With DFT-HSE06, we obtain for a Zn atom (bonded to 4 O at 1.96 to 2.08 Å; 4.4 Å from the defect's centre; 4.1 Å into the amorphous InGaZnO4 from the interface) at a Ga vacancy with added H (charge +1; spin moment 1 μB; 2.8 Å into the amorphous InGaZnO4 from the interface) in a stack of amorphous SiO2 on amorphous InGaZnO4 (remark: one small model of the interface; includes a wider rearrangement of the stack) an intrinsic-atomic-orbital (IAO) charge of Zn (ground state) of 1.52 e. Calculations on a Zn atom (bonded to 4 O at 1.87 to 2.11 Å; 4.0 Å from the defect's centre; 1.3 Å into the amorphous HfO2 from the interface) at an O vacancy with added F (charge +1; 0.8 Å into the amorphous InGaZnO4 from the interface) in a stack of amorphous InGaZnO₄ capped with amorphous HfO₂ with DFT-HSE06 (remark: one small model of the interface; includes a wider rearrangement of the stack; atoms move off their sites) yield an intrinsic-atomic-orbital (IAO) charge of Zn (ground state) of 1.52 e. With DFT-HSE06, we obtain for a Zn atom (bonded to 4 O at 1.93 to 2.03 Å; 2.4 Å from the defect's centre; 1.9 Å into the amorphous In3GaZn2O8 from the interface) at an O vacancy with added 2 H (charge +4; 2.0 Å into the amorphous In3GaZn2O8 from the interface) in a stack of amorphous In₃GaZn₂O₈ capped with amorphous Al₂O₃ (remark: one small model of the interface; includes a wider rearrangement of the stack; the passivant doesn't stay bonded at the defect) an intrinsic-atomic-orbital (IAO) charge of Zn (ground state) of 1.51 e. With DFT-HSE06, we obtain for a Zn atom (bonded to 3 O at 1.86 to 1.95 Å; 3.1 Å from the defect's centre; 1.6 Å into the amorphous InGaZn4O7 from the interface) at an O vacancy with 2 N in place of 2 O beside it (charge +3; spin moment 1 μB; 1.3 Å into the amorphous Al2O3 from the interface) in a stack of amorphous InGaZn₄O₇ capped with amorphous Al₂O₃ (remark: one small model of the interface; includes a wider rearrangement of the stack; atoms move off their sites) an intrinsic-atomic-orbital (IAO) charge of Zn (ground state) of 1.47 e. With DFT-HSE06, we obtain for a Zn atom (bonded to 4 O at 1.91 to 2.05 Å; 2.4 Å into the amorphous In3GaZn2O8 from the interface) in a stack of amorphous In₃GaZn₂O₈ capped with amorphous HfO₂ (remark: one small model of the interface) an intrinsic-atomic-orbital (IAO) charge of Zn (ground state) of 1.53 e. With DFT-HSE06, we obtain for a Zn atom (bonded to 4 O at 1.90 to 2.12 Å; 3.5 Å into the amorphous InGaZnO4 from the interface) in a stack of amorphous InGaZnO₄ capped with amorphous Al₂O₃ (remark: one small model of the interface) an intrinsic-atomic-orbital (IAO) charge of Zn (ground state) of 1.49 e.